When tetragonal NiPt2Zr in I4/mmm, #139 is calculated with hybrid DFT (HSE06), the minimum optical phonon frequency ω_min at the Γ point (imaginary modes negative) is 108.1 cm-1.
When monoclinic C2H4N2S2 in P21/c, #14 is calculated with vdW-DF-cx, the minimum optical phonon frequency ω_min at the Γ point (imaginary modes negative) is 67.14 cm-1.
We ran DFT (r2SCAN) on Ag2Ge4O9 in Pca21 and found that its minimum optical phonon frequency ω_min at the Γ point (imaginary modes negative) is 36.25 cm-1.
When SrGaTaO5 in C2/c is calculated with DFT-PBEsol, the minimum optical phonon frequency ω_min at the Γ point (imaginary modes negative) is 63.91 cm-1.
When HfZr3Pb2As2 in P3m1 is calculated with SevenNet-0 (machine-learned potential), the minimum optical phonon frequency ω_min at the Γ point (imaginary modes negative) is 51.97 cm-1.
When rhombohedral Al3As2InN2 in R3m, #160 is calculated with MACE-MPA-0 (machine-learned potential), the minimum optical phonon frequency ω_min at the Γ point (imaginary modes negative) is 50.98 cm-1.
When rhombohedral AgCu2Mg4Rh in R-3m, #166 is calculated with SevenNet-0 (machine-learned potential), the minimum optical phonon frequency ω_min at the Γ point (imaginary modes negative) is 62.13 cm-1.
We ran SevenNet-l3i5 (machine-learned potential) on triclinic Ga2HgSe2Te2 in P1, #1 and found that its minimum optical phonon frequency ω_min at the Γ point (imaginary modes negative) is 36.16 cm-1.
We ran DFT-PBEsol on tetragonal Co2PtW in P4/mmm, #123 and found that its minimum optical phonon frequency ω_min at the Γ point (imaginary modes negative) is 40.88 cm-1.
When tetragonal NiO6SeSr2 in I4/m, #87 is calculated with SevenNet-0+D3(BJ) (machine-learned potential) (remark: not the ground state), the minimum optical phonon frequency ω_min at the Γ point (imaginary modes negative) is 34.59 cm-1.
We ran PET-OMAD-S (machine-learned potential) on Ta2W3Ga in Cmmm and found that its minimum optical phonon frequency ω_min at the Γ point (imaginary modes negative) is 50.32 cm-1.
We ran PET-MAD-S 1.6 (machine-learned potential) on cubic O6Sr3W in Fm-3m, #225 and found that its minimum optical phonon frequency ω_min at the Γ point (imaginary modes negative) is -155.8 cm-1.
We ran PET-OMat-S (machine-learned potential) on rhombohedral Pb3SeTe4Zn2 in R3m, #160 and found that its minimum optical phonon frequency ω_min at the Γ point (imaginary modes negative) is -38.56 cm-1.
We ran PET-OMat-S (machine-learned potential) on cubic AsCoPd in F-43m, #216 and found that its minimum optical phonon frequency ω_min at the Γ point (imaginary modes negative) is 183.8 cm-1.
When VPd3 in P63/mmc is calculated with DFT (r2SCAN), the minimum optical phonon frequency ω_min at the Γ point (imaginary modes negative) is 64.64 cm-1.
We ran r2SCAN+D3(BJ) on triclinic C9H5N in P-1, #2 and found that its minimum optical phonon frequency ω_min at the Γ point (imaginary modes negative) is 25.74 cm-1.
When rhombohedral Au2CTi2 in R-3m, #166 is calculated with DFT-PBEsol, the minimum optical phonon frequency ω_min at the Γ point (imaginary modes negative) is 55.26 cm-1.
We ran SevenNet-0 (machine-learned potential) on La2ZnSi in P4/mmm and found that its minimum optical phonon frequency ω_min at the Γ point (imaginary modes negative) is 21.74 cm-1.
We ran rVV10 on monoclinic C4H4N8O2 in P21/c, #14 (at 6 GPa) and found that its minimum optical phonon frequency ω_min at the Γ point (imaginary modes negative) is 76.99 cm-1.
When YSbO4 in I41/amd is calculated with DFT-PBEsol, the minimum optical phonon frequency ω_min at the Γ point (imaginary modes negative) is 47.25 cm-1, the mean clamped-ion dielectric constant is 4.088, the long-wavelength refractive index n∞ averaged over polarisation directions is 2.022 and the birefringence (ne − no) is 0.184.
When MnCoSi in I4mm is calculated with DFT-PBEsol, the minimum optical phonon frequency ω_min at the Γ point (imaginary modes negative) is 213.9 cm-1.
When monoclinic C2H8IN in C2/m, #12 (at 4.5 GPa) is calculated with optB88-vdW, the minimum optical phonon frequency ω_min at the Γ point (imaginary modes negative) is 40.17 cm-1.
We ran HISS on tetragonal AsCs2Mg4Rb2Sb3 in I4mm, #107 and found that its minimum optical phonon frequency ω_min at the Γ point (imaginary modes negative) is 50.32 cm-1.
When monoclinic C14H10 in P21, #4 (at 6 GPa) is calculated with r2SCAN+D3(BJ), the minimum optical phonon frequency ω_min at the Γ point (imaginary modes negative) is 44.11 cm-1.
We ran AM05 on tetragonal Cl3CsLi2 in P-4m2, #115 and found that its minimum optical phonon frequency ω_min at the Γ point (imaginary modes negative) is 64.67 cm-1.
When Ba2AuS2Br in R-3m is calculated with SevenNet-0 (machine-learned potential), the minimum optical phonon frequency ω_min at the Γ point (imaginary modes negative) is 20.82 cm-1.
We ran DFT-PBEsol on tetragonal BrCl6Cs2Cu in I4/mmm, #139 and found that its minimum optical phonon frequency ω_min at the Γ point (imaginary modes negative) is 34.62 cm-1.
When Mo6Al2C in I4/mmm is calculated with SevenNet-0 (machine-learned potential), the minimum optical phonon frequency ω_min at the Γ point (imaginary modes negative) is -62.80 cm-1.
We ran PET-OMAD-S+D3(BJ) (machine-learned potential) on triclinic C16H10ZnN4O2 in P-1, #2 (at 3 GPa) and found that its minimum optical phonon frequency ω_min at the Γ point (imaginary modes negative) is -25.63 cm-1.
When rhombohedral As3Cd2KZn2 in R-3m, #166 is calculated with MACE-MPA-0 (machine-learned potential), the minimum optical phonon frequency ω_min at the Γ point (imaginary modes negative) is 21.09 cm-1.
When trigonal Co2Ga2Sn in P-3m1, #164 is calculated with DFT-PBEsol, the minimum optical phonon frequency ω_min at the Γ point (imaginary modes negative) is 116.3 cm-1.
We ran PET-OMat-S+D3(BJ) (machine-learned potential) on triclinic C26H10N4 in P-1, #2 (at 2 GPa) and found that its minimum optical phonon frequency ω_min at the Γ point (imaginary modes negative) is 63.00 cm-1.